First-principles data

La₂CCl in R-3m, #166, r2SCAN-relaxed structure
functional: r2SCAN + Boltzmann transport with a constant mean free path
remark: not checked against measurements
relative resistivity change in a transverse magnetic field (orbital effect, averaged over three axes, B times mean free path of 100 T nm): 0.30 %
relative resistivity change in a transverse magnetic field (orbital effect, averaged over three axes, B times mean free path of 1000 T nm): 17 %
longitudinal orbital magnetoresistance Δρ/ρ at Bℓ = 100 T nm, averaged over three axes: 0.12 %
longitudinal orbital magnetoresistance Δρ/ρ at Bℓ = 1000 T nm, averaged over three axes: 5.8 %